| crystal | symmetry | system | method | remark | ΔE_f [eV] |
|---|---|---|---|---|---|
| niobium indium carbide MAX phase | - | neutral V_Nb, pure-element reservoirs, 32-atom supercell | DFT-PBEsol | - | 3.52 |
| MgScAu2 | No. 194 | neutral Mg_Sc, pure-element reservoirs, 32-atom supercell | DFT-HSE06 | doubtful: it includes the strain energy of another functional's geometry | 0.90 |
| PbSn4Se5 | C2/m | neutral H interstitial, 30-atom cell, from the pure elements | DFT (LDA) | doubtful: it includes the strain energy of another functional's geometry | 1.04 |
| Pb4S3Se | No. 2 | neutral V_Se, pure-element reservoirs, 32-atom supercell | DFT (LDA) | doubtful: it includes the strain energy of another functional's geometry | 2.37 |
| NbRuNiAl | I-4m2 | neutral Al-on-Ni antisite, 32-atom cell, from the pure elements | r2SCAN+rVV10 | - | 0.21 |
| PtTiNb2S8 | P3m1 | neutral S interstitial, 36-atom cell, from the pure elements | r2SCAN+D3(BJ) | - | 1.55 |
| Pb7Se4Te3 | No. 8 | neutral Te_i, pure-element reservoirs, 42-atom supercell | DFT-r2SCAN | - | 2.08 |
| Fe6CoNi | No. 166 | neutral Ni_Fe (next to 3 Co, 4 Fe and 1 Ni), pure-element reservoirs, 32-atom supercell | DFT-r2SCAN | - | 0.47 |
| CdHg2S2Se | No. 5 | neutral Cu_i, pure-element reservoirs, 24-atom supercell | PET-MAD-S 1.6+D3(BJ) (machine-learned potential) | - | 0.75 |
| ZrTiSnS6 | - | neutral Zr-on-Sn antisite in a sheet, 36-atom cell, from the pure elements | DFT-PBEsol | - | -3.91 |
| Co2Al2Ge | P-3m1 | neutral Ge vacancy, 30-atom cell, from the pure elements | DFT-r2SCAN | doubtful: it includes the strain energy of another functional's geometry | 3.09 |
| TiNbSi4 | No. 12 | neutral V_Ti, pure-element reservoirs, 36-atom supercell | DFT-r2SCAN | - | 2.15 |
| Si2GeSn | I212121 | neutral Ge-on-Si antisite (next to 2 Ge and 2 Si), 32-atom cell, from the pure elements | r2SCAN-L | doubtful: it includes the strain energy of another functional's geometry | -0.05 |
| Ga5AlSn | No. 123 | neutral H_i, pure-element reservoirs, 28-atom supercell | vdW-DF2 | doubtful: it includes the strain energy of another functional's geometry | 1.56 |
| Ga3Al3PAs5 | No. 1 | neutral V_As (site 1 of 5), pure-element reservoirs, 24-atom supercell | DFT-r2SCAN | - | 3.69 |
| Sc4H11F | No. 8 | neutral V_H (site 7 of 11), pure-element reservoirs, 32-atom supercell | DFT-PBEsol | doubtful: a label or description may not fit the structure that was computed | 0.32 |
| CaZnSn | F-43m | neutral Zn vacancy, 24-atom cell, from the pure elements | SevenNet-0 (machine-learned potential) | - | 0.48 |
| aluminate sodalite Cd4Al6O12S | - | neutral V_Al, pure-element reservoirs, 46-atom supercell | DFT-r2SCAN | - | 13.95 |
| Pd5In | No. 155 | neutral B_i, 24-atom host supercell, Pd-rich regime | DFT-HSE06 | doubtful: it includes the strain energy of another functional's geometry | -0.40 |
| Ga3AsSb2 | No. 25 | neutral As_i, pure-element reservoirs, 24-atom supercell | DFT (LDA) | doubtful: it includes the strain energy of another functional's geometry | 1.99 |
| Hf4MoC3N2 | No. 166 | neutral V_C (next to 3 Hf and 3 Mo), pure-element reservoirs, 30-atom supercell | DFT-PBEsol | - | 0.40 |
| Ag7Sn | No. 225 | neutral Sn_Ag (next to 10 Ag and 2 Sn), 32-atom host supercell, Sn-rich regime | BEEF-vdW | doubtful: it includes the strain energy of another functional's geometry | 0.66 |
| Mg3Pb5S8 | Amm2 | neutral S vacancy (site 6 of 6), 32-atom cell, from the pure elements | DFT-PBEsol | - | 2.55 |
| YAlCO | P63mc | neutral C vacancy, 32-atom cell, from the pure elements | DFT (LDA) | doubtful: it includes the strain energy of another functional's geometry | 2.09 |